Calculated properties

CoVP in Pnma, No. 62 was studied in r2SCAN meta-GGA, where its Young's modulus equals 353 GPa.